Task: estimate the HSE06 result for orthorhombic Pb2CdS3 in Immm.
Answer: computed band gap 1.17 eV

Task: estimate the HISS result for tetragonal Ge2W in I4/mmm.
Answer: computed band gap 0.00 eV

Task: estimate the HSE06 result for Fe3Co4Ge in P4/mmm (at 8 GPa).
Answer: computed band gap 0.00 eV

Q: What does TASK give for rhombohedral InSbTe3 in R3m (shear strain of +1.5% between the [1-100] and [0001] directions)?
A: The computed band gap is 0.34 eV.

Q: What does HSE06 give for tetragonal ordered RbNaS0.5Te0.5 in P4mm (keeping the Cs2Na2STe lattice)?
A: The computed band gap is 2.54 eV.

Q: What does HSE06 give for cubic ordered Ba0.5Sr0.5FeC3 in Fm-3m (keeping the BaSrFe2O6 lattice)?
A: The computed band gap is 0.00 eV.

Task: estimate the HSE06 result for EuCo2Ge2 in I4/mmm.
Answer: computed band gap 0.00 eV

Task: estimate the LDA result for tetragonal AgGaTe2 in I-42d (-1.5% (110) biaxial strain).
Answer: computed band gap 0.24 eV
In experiments on unstrained AgGaTe2 (chalcopyrite, I-42d), the band gap is 1.32 eV (direct).

Task: estimate the HSE06 result for orthorhombic Ti3GaC in Cmcm (-0.8% [001] uniaxial strain).
Answer: computed band gap 0.00 eV

Q: What does HSE06 give for tetragonal LiCo2GaS4 in I-42m?
A: The computed band gap is 3.52 eV.

Q: What does r²SCAN give for monoclinic NaGaGeSe2S2 in C2?
A: The computed band gap is 2.79 eV.

Task: estimate the HSE12 result for cubic Ba2RuAlO6 in Fm-3m (remark: not the ground state).
Answer: computed band gap 2.48 eV

Task: estimate the TASK result for orthorhombic ordered Ba0.5Ca0.5PtO3 in Amm2.
Answer: computed band gap 1.49 eV

Task: estimate the r²SCAN result for cubic MnCo in Pm-3m.
Answer: computed band gap 0.00 eV

Q: What does OFR2 give for trigonal ordered Hf0.5Zr0.5O in P321?
A: The computed band gap is 0.00 eV.

Task: estimate the HSE06+D3(BJ) result for monoclinic InGa5Se5S in Cm.
Answer: computed band gap 1.72 eV

Q: What does HSE06+D3 give for orthorhombic BSF in Amm2?
A: The computed band gap is 3.79 eV.

Task: estimate the RS-DDH result for monoclinic CaPbCdO2ICl in Cm.
Answer: computed band gap 4.49 eV

Q: What does LDA give for Ti2WNi in P4/mmm?
A: The computed band gap is 0.00 eV.

Q: What does HSE03 give for tetragonal KClF in I4/mmm?
A: The computed band gap is 4.25 eV.

Q: What does HSE06 give for rhombohedral ordered AlP0.5As0.25Sb0.25 in R3m (at 2 GPa)?
A: The computed band gap is 0.74 eV.

Q: What does HSE06 give for trigonal ZrVInC in P-3m1?
A: The computed band gap is 0.00 eV.

Task: estimate the WC result for WAlO4 in C2/m (+1% biaxial strain in the (010) plane).
Answer: computed band gap 1.06 eV

Task: estimate the r2SCANh+SOC result for monoclinic CdZn3Hg2S5Se in Cm (+3.6% (001) biaxial strain).
Answer: computed band gap 1.30 eV

Task: estimate the HSE06+D3(BJ) result for Ca3Sb2S4Te2 in R-3m (+1.5% biaxial strain in the (0001) plane).
Answer: computed band gap 1.24 eV

Task: estimate the HSE06 result for trigonal MgHgZnSe3 in P3m1.
Answer: computed band gap 1.20 eV

Q: What does DD-PBE0 give for triclinic ScBi2SbS6 in P1?
A: The computed band gap is 2.31 eV.

Task: estimate the HSE06 result for triclinic LaNiO4 in P-1 (+2% axial strain along [001] at fixed cross-section) (remark: doubtful).
Answer: computed band gap 2.21 eV

Task: estimate the HSE06 result for MgCdSi2As4 in I-4 (-1.2% uniaxial strain along [110]).
Answer: computed band gap 1.93 eV

Q: What does GW (G0W0@HSE06) give for chalcopyrite MgGeAs2?
A: The computed band gap is 1.89 eV.

Q: What does HSE06 give for tetragonal Zn3InO4 in I-42m?
A: The computed band gap is 0.00 eV.

Task: estimate the PBEsol+DMFT result for tetragonal Y2RuSi2 in P4/mbm.
Answer: computed band gap 0.00 eV